We ran DFT (PBEsol) on GaIr2Fe in Fm-3m (at a pressure of 6 GPa) and found that its bulk modulus B is 286 GPa. When Ga2Ni2PdRh in P4mm is calculated with PET-OMat-S (machine-learned potential), the bulk modulus B is 160 GPa.